Simulation summary

Calculations on a neutral phosphorus vacancy defect (Vac_P) in filled skutterudite ThFe4P12 (34-atom cell, from the pure elements) with DFT-PBEsol (remark: doubtful) yield a defect formation energy of 4.19 eV.

With BEEF-vdW, we obtain for a neutral rhodium-on-palladium antisite defect (Rh_Pd) in RhPd3 (Pm-3m) (32-atom cell, Rh-rich) a defect formation energy of 0.20 eV.

Calculations on neutral interstitial nitrogen (N_i) in WMo9Ge6 (C2) (32-atom cell, from the pure elements) with DFT-HSE06 (remark: doubtful: it includes the strain energy of another functional's geometry) yield a defect formation energy of 1.63 eV.

With DFT-r2SCAN, we obtain for a neutral tungsten-on-iridium antisite defect (W_Ir) (site 3 of 4) in W2Ir9Pt (P4/mmm) (48-atom cell, from the pure elements) a defect formation energy of 0.50 eV.

With DFT-r2SCAN, we obtain for a neutral hafnium vacancy defect (Vac_Hf) (site 2 of 4) in Hf4Zr3C7 (R3m) (42-atom cell, from the pure elements) a defect formation energy of 9.90 eV.

Calculations on a neutral N interstitial in CaYTeSe (R3m) (28-atom cell, from the pure elements) with WC (remark: doubtful: it includes the strain energy of another functional's geometry) yield a defect formation energy of -2.00 eV.

Calculations on a neutral Sn-on-Zn antisite in Rh2ZnSn4 (R-3m) (28-atom cell, from the pure elements) with MACE-MPA-0 (machine-learned potential) yield a defect formation energy of 0.21 eV.

With DFT-PBEsol, we obtain for a neutral yttrium vacancy defect (Vac_Y) in Y3Ag3SnSe8 (R-3m) (30-atom cell, from the pure elements) a defect formation energy of 5.96 eV.

With DFT-PBEsol, we obtain for a neutral Ru-on-Ga antisite in Sc3RuCo2Ga3 (P31m) (27-atom cell, from the pure elements) a defect formation energy of 1.56 eV.

Calculations on a neutral silicon-on-cobalt antisite defect (Si_Co) (5-fold site) in Zr2Co3Si5 (C2/c) (40-atom cell, from the pure elements) with rMS-RPBEl (remark: doubtful: it includes the strain energy of another functional's geometry) yield a defect formation energy of 3.11 eV.

With r2SCAN+D3(BJ), we obtain for a neutral selenium vacancy defect (Vac_Se) (site 1 of 2) in a sheet of ReSeTe (36-atom cell, from the pure elements) (remark: doubtful: it includes the strain energy of another functional's geometry) a defect formation energy of 3.51 eV.

With r2SCAN+rVV10, we obtain for a neutral Si-on-Pt antisite (4-fold site) in Y2MnPt3Si4 (P-4m2) (30-atom cell, from the pure elements) a defect formation energy of 0.13 eV.